First-principles data

Compound & Space group & Functional & Result \\
\hline
K2Li2NpTe4 & C2/m & r2SCAN+rVV10 & closest Li–Te contact distance 2.74 angstrom; closest Np–Te contact distance 3.06 angstrom; closest K–Te contact distance 3.56 angstrom \\
monoclinic Ag$_3$ZnF$_6$ & P2$_1$/c, no. 14 & DFT (r2SCAN) & closest Zn–F contact distance 1.97 angstrom; closest Ag–F contact distance 2.12 angstrom \\
tetragonal Cu$_5$Au$_4$ & I4/mmm, no. 139 & DFT (r2SCAN) & closest Cu–Au contact distance 2.58 angstrom; nearest-neighbour Cu–Cu distance 2.62 angstrom \\
Hf3NiGa2Al3 & P-62m & DFT (r2SCAN) & closest Ni–Al contact distance 2.51 angstrom; closest Ga–Al contact distance 2.58 angstrom; closest Hf–Ni contact distance 2.66 angstrom \\
orthorhombic Ta$_4$Mo$_3$Fe & Pmmm, no. 47 & DFT (r2SCAN) & closest Ta–Fe contact distance 2.70 angstrom; closest Ta–Mo contact distance 2.71 angstrom \\
orthorhombic FePt$_5$ & Amm2, no. 38 & DFT (r2SCAN) & closest Fe–Pt contact distance 2.64 angstrom; nearest-neighbour Pt–Pt distance 2.73 angstrom \\
rhombohedral Ti$_4$Co$_3$Ir & R$\bar{3}$m, no. 166 & DFT (r2SCAN) & closest Ti–Co contact distance 2.57 angstrom; closest Ti–Ir contact distance 2.63 angstrom \\
rhombohedral Na$_2$NbBr$_6$ & R$\bar{3}$, no. 148 & r2SCAN+rVV10 & closest Nb–Br contact distance 2.58 angstrom; closest Na–Br contact distance 2.91 angstrom \\
tetragonal TiNi$_{15}$Zn$_4$ & P4/mmm, no. 123 & DFT (r2SCAN) & nearest-neighbour Ni–Ni distance 2.49 angstrom; closest Ni–Zn contact distance 2.49 angstrom; closest Ti–Ni contact distance 2.51 angstrom \\
orthorhombic SrLaAgSe$_2$S & Cmcm, no. 63 & r2SCAN+rVV10 & closest Ag–S contact distance 2.59 angstrom; closest Ag–Se contact distance 2.62 angstrom; closest La–S contact distance 2.93 angstrom; closest Sr–S contact distance 3.02 angstrom \\
trigonal MgPtNpO$_6$ & P$\bar{3}$1c, no. 163 & DFT (r2SCAN) & closest Pt–O contact distance 2.02 angstrom; closest Np–O contact distance 2.08 angstrom; closest Mg–O contact distance 2.12 angstrom \\
Ti6MnSn2 & P-62m & DFT (r2SCAN) & closest Ti–Mn contact distance 2.44 angstrom; closest Ti–Sn contact distance 2.88 angstrom \\
La2Ni3RhSb4 & P-4m2 & DFT (r2SCAN) & closest Ni–Sb contact distance 2.52 angstrom; closest Rh–Sb contact distance 2.62 angstrom; closest La–Ni contact distance 3.33 angstrom \\
Sr3ZnIn3 & C2/m & DFT (r2SCAN) & closest Zn–In contact distance 2.76 angstrom; nearest-neighbour In–In distance 2.97 angstrom; closest Sr–In contact distance 3.39 angstrom \\
CaMnTa2N4 & Cmcm & DFT (r2SCAN) & closest Mn–N contact distance 1.91 angstrom; closest Ta–N contact distance 2.01 angstrom; closest Ca–N contact distance 2.35 angstrom \\
CsBe2UCl8 & R-3 & r2SCAN+U & closest Be–Cl contact distance 1.93 angstrom; closest U–Cl contact distance 2.79 angstrom; closest Cs–Cl contact distance 3.67 angstrom \\
orthorhombic NaAgCdF$_4$ & Imma, no. 74 & DFT (r2SCAN) & closest Cd–F contact distance 2.19 angstrom; closest Na–F contact distance 2.25 angstrom; closest Ag–F contact distance 2.28 angstrom \\
hexagonal SrRh$_6$SiBi$_3$ & P$\bar{6}$m2, no. 187 & DFT (r2SCAN) & closest Rh–Si contact distance 2.44 angstrom; closest Rh–Bi contact distance 2.71 angstrom; closest Sr–Bi contact distance 3.23 angstrom \\
Mg7ZnIn12 & P-1 & DFT (r2SCAN) & closest Mg–Zn contact distance 2.74 angstrom; closest Mg–In contact distance 3.01 angstrom \\
orthorhombic Sr$_2$Ni$_3$Ge$_2$ & Pmma, no. 51 & DFT (r2SCAN) & closest Ni–Ge contact distance 2.32 angstrom; closest Sr–Ni contact distance 2.86 angstrom; closest Sr–Ge contact distance 3.22 angstrom \\
monoclinic SrLa$_4$Cr$_5$O$_{15}$ & C2/m, no. 12 & r2SCAN+U & closest Cr–O contact distance 1.92 angstrom; closest La–O contact distance 2.67 angstrom; closest Sr–O contact distance 2.74 angstrom \\
Sc2Co2In & Immm & DFT (r2SCAN) & nearest-neighbour Co–Co distance 2.21 angstrom; closest Co–In contact distance 2.65 angstrom; closest Sc–Co contact distance 2.70 angstrom \\
Na3Ag3ZnF8 & R-3m & DFT (r2SCAN) & closest Zn–F contact distance 2.04 angstrom; closest Na–F contact distance 2.25 angstrom; closest Ag–F contact distance 2.48 angstrom \\
monoclinic RhAsP & P2$_1$, no. 4 & DFT (r2SCAN) & closest Rh–P contact distance 2.31 angstrom; closest As–P contact distance 2.34 angstrom \\